Crystal & Symmetry & System & Theory & Calculated Eg [eV] \\
\hline
In3Ga5Sb8 & Pm & +1% uniaxial strain along [001], other dimensions held & GGA-PBE & 0.00 \\